Calculated properties

crystal	symmetry	method	remark	result
Zn4S2SeTe	I-4	WC	-	ΔHf -0.65 eV per atom
SrSbO2Br	P21/m, monoclinic	HSE	-	mass density 4.713 g/cc; nearest-neighbor distance averaged over all atoms 2.309 Å; unit-cell parameter a 7.204 Å; cell parameter along the b axis 4.184 Å; length of lattice vector c 7.731 Å; cell angle beta (conventional cell) 103.7 deg
Ti2CO	P4/mmm, tetragonal	HSE	doubtful: it includes the strain energy of another functional's geometry	ΔHf -1.80 eV per atom
Ta2VFe	P4/mmm, tetragonal	TASK	doubtful	electronic density of states near the Fermi level (within about 0.4 eV) 0.727 states/eV per atom; spin polarisation in the vicinity of the Fermi level 15.65 %; highest spin magnetic moment among all atomic sites 1.830 Bohr magnetons